hybrid DFT (HSE06) gives oxygen vacancy near the interface of silicon (001) with HfO2 (6.6 Å into the amorphous HfO2 from interface 2, the lower (001) face of Si against HfO2, at a site bonded to 3 Hf, Fermi level at the VBM of Si, against O2 molecules) (remark: one site in one model; a lower structure may be missing; not checked against measurements) an E_f (q = +2) of 3.70 eV.
r2SCAN+rVV10 gives germanium-doped Hf0.5Zr0.5O2, antipolar orthorhombic phase (Pbca), dopant concentration 6.25% of cation sites (clamped to the polar phase's (111) plane at -2% biaxial strain, in its own lowest orientation, one quasi-random Hf15Zr15Ge2O64 cell) an effective CN of Ge of 5.8, an average bond length of Ge of 1.939 Å, an effective CN of Hf of 6.8, an average bond length of Hf of 2.123 Å, an effective CN of Zr of 6.8 and an average bond length of Zr of 2.134 Å.
DFT (r2SCAN) gives an O atom (bonded to 2 In and 1 Ga; 3.70 Å from the defect) at interstitial H (charge +1; as a hydroxyl; nearest metals Ga at 2.3 Å, In at 2.6 Å, In at 2.8 Å, In at 3.0 Å and In at 3.0 Å) in amorphous In-Ga oxide (In:Ga = 3:1) (remark: not checked against measurements; a learned potential made the glass; without the cell's charged background, about 0.2 eV higher per unit of positive charge; with the core hole its sign may differ) an O 1s binding energy shift in the initial-state approximation, relative to the O mean in the pristine film of -0.22 eV and a defect-induced initial-state shift in the O 1s binding energy of the same atom of -0.04 eV.
r2SCAN + Boltzmann transport with a constant relaxation time predicts that La2Zn3Ge6 [Cmcm] (r2SCAN structure, axes c < a < b) (remark: this method missed its lab check on Hall coefficients for a constant mean free path; so anisotropic that a polycrystal's value can lie far from the mean) has an ordinary Hall coefficient for B ∥ a and ωcτ ≪ 1 at 295 K (RH < 0 for electrons) of -10.3 ×10⁻¹⁰ m³/C, a low-field ordinary Hall constant at 295 K for a field applied along the b direction (positive if hole-like) of 11.1 ×10⁻¹⁰ m³/C, a weak-field ordinary Hall constant at 295 K for a c-axis field (positive if hole-like) of -17.5 ×10⁻¹⁰ m³/C and a directional mean of the ordinary Hall coefficient for ωcτ ≪ 1 at 295 K (RH < 0 for electrons) of -5.57 ×10⁻¹⁰ m³/C.
HSE06 on r2SCAN geometries gives an O atom (neighbours Ga at 1.77 Å (which has 3 O), Ga at 1.88 Å (5 O), Zn at 2.00 Å (4 O); 3.02 Å from the defect) at an O vacancy (charge +1; the missing O was bonded to 2 Ga and 1 Zn; nearest metals Ga at 1.8 Å, Ga at 1.8 Å, Zn at 2.4 Å, Ga at 3.9 Å and In at 3.9 Å) in non-crystalline InGaZnO4 (remark: not checked against measurements; a learned potential made the glass; this form is never the stable one in HSE06) an isotropic component of the ¹⁷O hyperfine tensor of -24.5 MHz, a ¹⁷O HFC tensor principal value of least magnitude of -11.7 MHz, a principal value of A(¹⁷O) with the second-largest magnitude of -12.0 MHz and a principal value of A(¹⁷O) with the largest magnitude of -49.9 MHz.
PBE0-D3(BJ) gives gaseous SiH3OH an electric dipole moment of 1.28 D, a HOMO eigenvalue of -8.76 eV, a calculated HOMO–LUMO energy gap of 8.26 eV, a zero-point vibrational energy of 100.8 kJ mol⁻¹ and an entropy S°(T) at T = 298 K of 258 J/(mol K).
rev-vdW-DF2//r2SCAN+rVV10 gives the reaction Ru(PhEt)(Et-chd) → Ru(PhEt)* + Et-chd* (Ru(PhEt)(Et-chd) = (1-ethyl-1,4-cyclohexadiene)(ethylbenzene)ruthenium) at a full inhibitor layer of pyridine (bound by pyridine → C5H4N* + ½ H2; 4.5 per nm²), less one molecule per cell, on pristine TiN(100) (1.78 nm² cell) (remark: not checked against measurements; from a constrained structure, not a true saddle) an apparent activation energy relative to the separated reactants of 4.11 eV and a ΔETS = ETS(with inhibitor) − ETS(without inhibitor), best site on each surface of 3.72 eV.
r2SCAN + T-matrix and Boltzmann transport gives an interstitial Fe atom in B1 MgO (charge +2, 4 unpaired electrons, no free-carrier scattering, 1e20 defects/cm³) (remark: this method missed its lab check on dopants that give free carriers; the defect's scattering is probably a little low; leaves out scattering by the defect's spin or reorientation; rough, as an atom is too loosely held to be harmonic) a lattice thermal conductivity at room temperature with defect scattering from force-constant changes only (defect mass neglected) of 31.5 W/(m K).